Computed values

La3InCrS7 (P1); DFT-r2SCAN; vibrational Helmholtz free energy at 50 K 33 meV atom⁻¹; vibrational Helmholtz free energy at 100 K 29 meV atom⁻¹; vibrational Helmholtz free energy at 200 K 10 meV atom⁻¹; vibrational Helmholtz free energy at 298 K -20 meV atom⁻¹; vibrational Helmholtz free energy at 600 K -153 meV atom⁻¹; vibrational Helmholtz free energy at 1000 K -389 meV atom⁻¹
Y3ScO6 (Cmc21); DFT-r2SCAN; vibrational Helmholtz free energy at 50 K 61 meV atom⁻¹; vibrational Helmholtz free energy at 100 K 60 meV atom⁻¹; vibrational Helmholtz free energy at 200 K 51 meV atom⁻¹; vibrational Helmholtz free energy at 298 K 35 meV atom⁻¹; vibrational Helmholtz free energy at 600 K -53 meV atom⁻¹; vibrational Helmholtz free energy at 1000 K -225 meV atom⁻¹